A neutral vacant Ti site (site 1 of 2) in BaSrTi2O6 in R3m, #160 (40-atom supercell) was studied in DFT-r2SCAN (remark: doubtful: the moment doesn't fit the electron count, so bands are partly filled on this k-mesh), where its total spin moment per cell equals 3.584 Bohr magnetons and its maximum spin magnetic moment on a single atom equals 0.390 Bohr magnetons. Within DFT (LDA), TiAlO3 in R3c, #161 is found to have a net magnetic moment μ of 0.20 μB/atom. The (100) surface of ordered Mg0.2Hg0.8S in I-4m2, #119 (thickness t = 6.2 Å) was studied in DFT-PBEsol, where its ionisation energy equals 5.44 eV. Within r2SCAN+D3(BJ), the (10-10) surface of CsCaBr3 in P63/mmc, #194 (thickness t = 20.0 Å) is found to have a calculated Eg of 4.89 eV.